Calculated properties

* amorphous Al2O3 with 7.2 OH per nm², reaction O-H* + Zr(NMe2)4 → O-Zr(NMe2)3* + HNMe2 (Zr(NMe2)4 = tetrakis(dimethylamido)zirconium), 1.11 nm² cell: r2SCAN+rVV10 (remark: this method missed its lab check on barriers; crowded by its periodic images; one patch of a glass that a learned potential made; the slab has a lower form) TS energy relative to separated reactants -2.04 eV